Calculations on hole carriers in Ni₃Hf in R-3m with r2SCAN+SOC (remark: The undoped crystal's own electrons and holes change the coefficient by 10 μV/K or more up to 10²¹ per cm³ at 300 K, up to 10²¹ at 600 K and up to 10²¹ at 900 K, and the second set's often at heavier doping and lower temperature too. Those values, of which some even have their sign reversed, hang on the overlap, and on giving electrons and holes the same relaxation time. HSE06 gives these bands no gap) yield a Seebeck coefficient at 600 K (doping 1e+18 per cm³) of -14 μV/K, a Seebeck coefficient at 600 K (doping 1e+19 per cm³) of -14 μV/K, a Seebeck coefficient at 600 K (doping 1e+20 per cm³) of -13 μV/K and a Seebeck coefficient at 600 K (doping 1e+21 per cm³) of 6 μV/K.

Calculations on electrons in Ba3SbBO3 in P63/mmc with r2SCAN+SOC yield a Seebeck coefficient at 600 K (doping 1e+18 per cm³) of -708 μV/K, a Seebeck coefficient at 600 K (doping 1e+19 per cm³) of -510 μV/K, a Seebeck coefficient at 600 K (doping 1e+20 per cm³) of -316 μV/K and a Seebeck coefficient at 600 K (doping 1e+21 per cm³) of -144 μV/K.

Calculations on negative charge carriers (e⁻) in Ruddlesden–Popper TiLaNaO₄ with r2SCAN+SOC yield a Seebeck coefficient at 600 K (doping 1e+18 per cm³) of -627 μV/K, a Seebeck coefficient at 600 K (doping 1e+19 per cm³) of -429 μV/K, a Seebeck coefficient at 600 K (doping 1e+20 per cm³) of -231 μV/K and a Seebeck coefficient at 600 K (doping 1e+21 per cm³) of -56 μV/K.

With r2SCAN+SOC, we obtain for hole carriers in TiCaGeO₅ in C2/c a Seebeck coefficient at 600 K (doping 1e+18 per cm³) of 806 μV/K, a Seebeck coefficient at 600 K (doping 1e+19 per cm³) of 608 μV/K, a Seebeck coefficient at 600 K (doping 1e+20 per cm³) of 410 μV/K and a Seebeck coefficient at 600 K (doping 1e+21 per cm³) of 215 μV/K.

Calculations on hole carriers in VCu₃Te₂S₂ in Cmm2 with r2SCAN+SOC (remark: The undoped crystal's own electrons and holes change the coefficient by 10 μV/K or more up to 10¹⁸ per cm³ at 600 K and up to 10¹⁹ at 900 K, and the second set's often at heavier doping and lower temperature too. Those values hang on the gap, and on giving electrons and holes the same relaxation time. r2SCAN usually makes a gap too narrow) yield a Seebeck coefficient at 600 K (doping 1e+18 per cm³) of 498 μV/K, a Seebeck coefficient at 600 K (doping 1e+19 per cm³) of 330 μV/K, a Seebeck coefficient at 600 K (doping 1e+20 per cm³) of 170 μV/K and a Seebeck coefficient at 600 K (doping 1e+21 per cm³) of 84 μV/K.

With HSE06+SOC, we obtain for hole carriers in Ni₂BaP₄ in Immm a Seebeck coefficient at 600 K (doping 1e+18 per cm³) of 12 μV/K, a Seebeck coefficient at 600 K (doping 1e+19 per cm³) of 12 μV/K, a Seebeck coefficient at 600 K (doping 1e+20 per cm³) of 12 μV/K and a Seebeck coefficient at 600 K (doping 1e+21 per cm³) of 12 μV/K.

Calculations on hole carriers in α-diboron trioxide with HSE06+SOC (remark: The holes are so heavy that they may hop rather than move in bands, which the calculation assumes) yield a Seebeck coefficient at 600 K (doping 1e+18 per cm³) of 912 μV/K, a Seebeck coefficient at 600 K (doping 1e+19 per cm³) of 714 μV/K, a Seebeck coefficient at 600 K (doping 1e+20 per cm³) of 515 μV/K and a Seebeck coefficient at 600 K (doping 1e+21 per cm³) of 318 μV/K.

With HSE06+SOC, we obtain for electrons in RbAg3S2 in C2/m a Seebeck coefficient at 600 K (doping 1e+18 per cm³) of -421 μV/K, a Seebeck coefficient at 600 K (doping 1e+19 per cm³) of -230 μV/K and a Seebeck coefficient at 600 K (doping 1e+20 per cm³) of -84 μV/K.

With r2SCAN+SOC, we obtain for holes in Ag4TeO5 in I4/m (remark: The undoped crystal's own electrons and holes change the coefficient by 10 μV/K or more up to 10¹⁹ per cm³ at 300 K, up to 10²¹ at 600 K and up to 10²¹ at 900 K, and the second set's often at heavier doping and lower temperature too. Those values, of which some even have their sign reversed, hang on the gap, and on giving electrons and holes the same relaxation time. r2SCAN usually makes a gap too narrow. HSE06 gives these bands a gap of 0.86 eV) a Seebeck coefficient at 600 K (doping 1e+18 per cm³) of -120 μV/K, a Seebeck coefficient at 600 K (doping 1e+19 per cm³) of -111 μV/K, a Seebeck coefficient at 600 K (doping 1e+20 per cm³) of 44 μV/K and a Seebeck coefficient at 600 K (doping 1e+21 per cm³) of 214 μV/K.

Calculations on hole carriers in indium sesquiselenide (In₂Se₃) in Imm2 with HSE06+SOC yield a Seebeck coefficient at 600 K (doping 1e+18 per cm³) of 639 μV/K, a Seebeck coefficient at 600 K (doping 1e+19 per cm³) of 440 μV/K, a Seebeck coefficient at 600 K (doping 1e+20 per cm³) of 243 μV/K and a Seebeck coefficient at 600 K (doping 1e+21 per cm³) of 68 μV/K.

Calculations on electrons in monoclinic Cu2SiS3 in Cc with HSE06+SOC yield a Seebeck coefficient at 600 K (doping 1e+18 per cm³) of -548 μV/K, a Seebeck coefficient at 600 K (doping 1e+19 per cm³) of -360 μV/K, a Seebeck coefficient at 600 K (doping 1e+20 per cm³) of -221 μV/K and a Seebeck coefficient at 600 K (doping 1e+21 per cm³) of -121 μV/K.

Calculations on hole carriers in HgCu₂SiTe₂S₂ in C2 with r2SCAN+SOC (remark: The undoped crystal's own electrons and holes change the coefficient by 10 μV/K or more up to 10¹⁸ per cm³ at 600 K and up to 10¹⁹ at 900 K, and the second set's often at heavier doping and lower temperature too. Those values, of which some even have their sign reversed, hang on the gap, and on giving electrons and holes the same relaxation time. r2SCAN usually makes a gap too narrow. HSE06 gives these bands a gap of 0.96 eV) yield a Seebeck coefficient at 600 K (doping 1e+18 per cm³) of 224 μV/K, a Seebeck coefficient at 600 K (doping 1e+19 per cm³) of 355 μV/K, a Seebeck coefficient at 600 K (doping 1e+20 per cm³) of 206 μV/K and a Seebeck coefficient at 600 K (doping 1e+21 per cm³) of 115 μV/K.

Calculations on hole carriers in ordered BaTe₀.₅Se₀.₂₅S₀.₂₅ in P2/m with HSE06+SOC yield a Seebeck coefficient at 600 K (doping 1e+18 per cm³) of 549 μV/K, a Seebeck coefficient at 600 K (doping 1e+19 per cm³) of 355 μV/K, a Seebeck coefficient at 600 K (doping 1e+20 per cm³) of 187 μV/K and a Seebeck coefficient at 600 K (doping 1e+21 per cm³) of 85 μV/K.

Calculations on holes in Sr2PdO3 in Immm with HSE06+SOC yield a Seebeck coefficient at 600 K (doping 1e+18 per cm³) of 780 μV/K, a Seebeck coefficient at 600 K (doping 1e+19 per cm³) of 581 μV/K, a Seebeck coefficient at 600 K (doping 1e+20 per cm³) of 383 μV/K and a Seebeck coefficient at 600 K (doping 1e+21 per cm³) of 187 μV/K.

With r2SCAN+SOC, we obtain for electrons in AgMgGaSe3 in Cm (remark: The undoped crystal's own electrons and holes change the coefficient by 10 μV/K or more up to 10¹⁸ per cm³ at 900 K, and the second set's often at heavier doping and lower temperature too. Those values hang on the gap, and on giving electrons and holes the same relaxation time. r2SCAN usually makes a gap too narrow. HSE06 gives these bands a gap of 1.30 eV) a Seebeck coefficient at 600 K (doping 1e+18 per cm³) of -352 μV/K, a Seebeck coefficient at 600 K (doping 1e+19 per cm³) of -171 μV/K and a Seebeck coefficient at 600 K (doping 1e+20 per cm³) of -66 μV/K.

With HSE06+SOC, we obtain for electrons in Li5NbO5 in C2/c a Seebeck coefficient at 600 K (doping 1e+18 per cm³) of -583 μV/K, a Seebeck coefficient at 600 K (doping 1e+19 per cm³) of -386 μV/K, a Seebeck coefficient at 600 K (doping 1e+20 per cm³) of -202 μV/K and a Seebeck coefficient at 600 K (doping 1e+21 per cm³) of -88 μV/K.